## cubic intermetallic HfIn$_{6}$ (Fm$\bar{3}$m)
MACE-MPA-0 (machine-learned potential) results
lowest q = 0 optical phonon frequency ν$_{opt}$ (minus sign if imaginary): 31.67 1/cm

## Al5N2P2As (R3m), -2% uniaxial strain along [1-100]
PET-OMat-S (machine-learned potential) results
lowest q = 0 optical phonon frequency ν$_{opt}$ (minus sign if imaginary): 48.05 1/cm